Calculated properties

At the r2SCAN meta-GGA level, Zr substituting for Ti in TiRh7 [Fm-3m] (1 in 4) shows a substitution energy of -0.1 eV.

According to HSE06 hybrid DFT, Ga_Ge (3-fold site) in Ge₃La₂Pt₂ [P2₁/m] (substituted fraction x = 1/12) has a substitution energy of 0.1 eV.

According to DFT (PBEsol), Te-site vanadium in O₃Te [P6₃22] (substituted fraction x = 1/12) has a substitution energy of -3.1 eV.

According to MACE-MPA-0 (machine-learned potential), Hg_Al (4-fold site) in Al₂BaPt₂ [Cmme] (substituted fraction x = 1/12) (remark: doubtful) has a substitution energy of 1.0 eV.

According to HSE06 hybrid DFT, Pt_Ni (6-fold site) in AuNi₂Se₃ [P3̄m1] (substituted fraction x = 1/12) has a substitution energy of -0.3 eV.

At the HSE06 hybrid DFT level, B_C in CCoLa₂Mg [P4/mmm] (substituted fraction x = 1/6) shows a substitution energy of 0.4 eV.

According to PET-MAD-S 1.6 (machine-learned potential), Lu substituting for La in La3ZnAlS7 [P63] (1 in 12) has a substitution energy of 1.1 eV.

At the HSE06 hybrid DFT level, Al_Sn (site 2 of 2) in AgAs₃Sn₂ [Cc] (substituted fraction x = 1/12) shows a substitution energy of -0.5 eV.

According to SCAN+rVV10, Na_Nb in lithium niobite (LiNbO₂) (substituted fraction x = 1/8) (remark: doubtful: it includes the strain energy of another functional's geometry) has a substitution energy of 3.1 eV.

According to MACE-MPA-0 (machine-learned potential), Si_Bi in BiCu₂O₄ [C2/c] (substituted fraction x = 1/4) has a substitution energy of -1.5 eV.

At the SevenNet-0 (machine-learned potential) level, Pb substituting for Ge (site 3 of 3) in K2Cu3Ge5O14 [P-1] (1 in 5) shows a substitution energy of 3.2 eV.

At the DFT-LDA level, Ni_Mg in AlB2-type B₂Mg (substituted fraction x = 1/8) (remark: doubtful: it includes the strain energy of another functional's geometry) shows a substitution energy of 0.7 eV.

At the DFT (PBEsol) level, Pb substituting for Sn (site 1 of 4) in Ba2Ga3Sn5 [C222] (1 in 15) shows a substitution energy of 0.3 eV.

According to HSE06 hybrid DFT, Bi substituting for As in CuAsTe3 [P21] (1 in 8) has a substitution energy of -0.7 eV.

According to DFT (PBEsol), Mn substituting for Mg in Mg4Rh7As6 [Im-3m] (1 in 8) has a substitution energy of 1.5 eV.

At the HSE06 hybrid DFT level, Cr substituting for Ti (15-fold site) in Ti5Si3 [P63/mcm] (1 in 20) (remark: doubtful: it includes the strain energy of another functional's geometry) shows a substitution energy of 1.4 eV.

According to LAK, I substituting for Se (site 2 of 4) in NbW3Se8 [Pmm2] (1 in 16) (remark: doubtful: it includes the strain energy of another functional's geometry) has a substitution energy of 1.6 eV.

According to DFT-LDA, Te_S (site 3 of 3) in S₆SnZr₂ [P3̄m1] (substituted fraction x = 1/24) (remark: doubtful: it includes the strain energy of another functional's geometry) has a substitution energy of 1.6 eV.

At the PET-OMat-S (machine-learned potential) level, Ge_As (7-fold site) in As₂Ca [Pnma] (substituted fraction x = 1/16) shows a substitution energy of 0.4 eV.

At the r²SCAN+D3(BJ)-ATM level, Ba_Rb in Cs₃Hg₂RbSn₂ [Pm] (substituted fraction x = 1/4) (remark: doubtful) shows a substitution energy of -0.3 eV.

At the r²SCAN+SOC level, N_Se (site 3 of 6) in MoNbSe₆W [Cm] (substituted fraction x = 1/18) (remark: doubtful: it includes the strain energy of another functional's geometry) shows a substitution energy of 1.2 eV.

According to MACE-MPA-0 (machine-learned potential), Ti substituting for Si in NiSi2 [Fm-3m] (1 in 16) has a substitution energy of -0.7 eV.

According to r2SCAN meta-GGA, Mg_Zn in CuPt₉Zn₂ [P4/mmm] (substituted fraction x = 1/8) has a substitution energy of -1.1 eV.

At the MACE-MPA-0 (machine-learned potential) level, Zn substituting for Tl in Tl2AlF5 [Cmcm] (1 in 8) (remark: doubtful) shows a substitution energy of 1.9 eV.

At the PET-OMat-S (machine-learned potential) level, Y_La (next to 12 Al and 4 Ga) in Al₇GaLa₂ [P4mm] (substituted fraction x = 1/8) shows a substitution energy of 0.6 eV.

According to r²SCAN+rVV10, B_Ga in GaIn₃N₄ [P4̄m2] (substituted fraction x = 1/8) has a substitution energy of 1.4 eV.

At the MACE-MPA-0 (machine-learned potential) level, N_C in CLaRu₂Zn₂ [P4/mmm] (substituted fraction x = 1/4) shows a substitution energy of -0.5 eV.

At the DFT (PBEsol) level, Pb_Ag in L12 AgPt₃ [Pm3̄m] (substituted fraction x = 1/8) shows a substitution energy of 0.0 eV.

At the DFT (PBEsol) level, Ag substituting for Cr in Cr3Si [Pm-3n] (1 in 24) shows a substitution energy of 3.5 eV.

At the PET-OMAD-S (machine-learned potential) level, C_Ge (site 2 of 8) in Ge₂Si [P1] (substituted fraction x = 1/16) shows a substitution energy of 1.6 eV.

At the SevenNet-l3i5 (machine-learned potential) level, Na_Ti (6-fold site) in epsilon-OTi (substituted fraction x = 1/18) shows a substitution energy of 1.2 eV.

According to HSE06 hybrid DFT, N substituting for C in Ni3InC [R-3m] (1 in 7) (remark: doubtful: it includes the strain energy of another functional's geometry) has a substitution energy of -0.5 eV.